formula	case	theory	remark	common logarithm of the reaction probability per surface collision from the gas phase at 300 °C, layer blocking not included
the reaction CH3CH(CH3)OH* → CH3CH(CH2)OH* + H* on Ru(0001) precovered with 2.9 tmm per nm²	1.02 nm² cell, tmm: trimethylenemethane	harmonic transition-state theory on RPBE//rev-vdW-DF2	may be too fast, as any rise to the separated fragments isn't counted	-29.5